First-principles data

With GAM, we obtain for GaBP$_{2}$ [Cm, #8] an E$_{f}$ of -0.05 eV/atom. Calculations on MoZnSb [I4mm, #107] with r2SCAN+D3(BJ)+SOC yield an E$_{f}$ of 0.15 eV/atom.